Calculated properties

1. SbS2 [C2/m, no. 12], C2 before optimization: r2SCAN+D3(BJ) minimum Sb–neighbor distance d_min 2.464 angstrom